First-principles data

With r²SCAN, we obtain for La2O [P4/mmm] a first-step mass gain due to Ni uptake of 8.9 %. Calculations on TiNbC2 [R-3m] with r²SCAN yield a first-step mass gain due to Ni uptake of 8.9 %.